DFT results

* one Fe atom on free-standing monolayer graphene with a pore from four removed atoms (one C and its three nearest neighbours) edged by 6 atoms each bearing one H, activated state for permeation through the membrane: r2SCAN+rVV10 deformation energy, E_def, of the 2D sheet 1.16 eV
* one P atom on free-standing 1H-MoS₂ monolayer doped with one O on an upper-face S site, transition-state structure for through-plane transport: r2SCAN+rVV10 (remark: bonds of the sheet break open) membrane deformation energy 6.52 eV, magnetic moment from the integrated net spin density 1 μB
* one V atom on unsupported 1H-MoS₂ monolayer with three S columns removed around a single ring, activated state for permeation through the membrane: r2SCAN+rVV10 deformation energy, E_def, of the 2D sheet 1.29 eV